(010) orthorhombic AlCoFe2 surface (space group Immm, orthorhombic) by r2SCAN → specific surface energy 2.32 J/m^2
(001) monoclinic Sr2Na4SiP4 surface (space group Cc, monoclinic) by r2SCAN → specific surface energy 0.64 J/m^2
rhombohedral AuAg3S2 (space group R-3m, rhombohedral) by AFQMC on cohesion (against r2SCAN+rVV10) → cohesive energy correction ΔE_coh from AFQMC -0.20 eV per atom
orthorhombic TaCuRb2Se4 (space group Fddd, orthorhombic) by HSE06 with spin-orbit coupling → calculated energy gap 2.86 eV
monoclinic TaAl5N6 (space group C2/m, monoclinic), u: 3.1, double counting: following, bands: r2scan, kelvin: 600 by r2SCAN+DMFT at 600 K with U = 3.1 eV, paramagnetic → charge gap of the paramagnetic DMFT solution 0.0 eV, largest long-lived local moment along one axis in paramagnetic DMFT 0.98 Bohr magnetons, largest equal-time local moment along one axis in DMFT 1.824 Bohr magnetons
orthorhombic Ti2ZrS (space group Cmcm, orthorhombic) by r2SCAN → enthalpy of formation -0.97 eV per atom
rhombohedral GaZnAsS (space group R3m, rhombohedral) by r2SCAN+rVV10 → enthalpy of formation -0.67 eV per atom
(11-20) trigonal Co3MnGe2 surface (space group P-3m1, trigonal) by r2SCAN → specific surface energy 1.61 J/m^2
α-copper(II) iodate by r2SCAN+U+rVV10 → bulk modulus 43 GPa
Ga2Al4O9 (space group P-3c1), temperature: 300 by PET-OMAD, anharmonic (SCPH), static frequency at 300 K, on a structure that the potential relaxed and DFT didn't → static frequency of the lowest-lying zone-centre optic mode at 300 K by SCPH with a machine-learning interatomic potential 112 1/cm
cubic zirconium oxysulfide by r2SCAN → bulk modulus 143 GPa
monoclinic GaScO3 (space group C2/m, monoclinic) by PBE0 → enthalpy of formation -2.87 eV per atom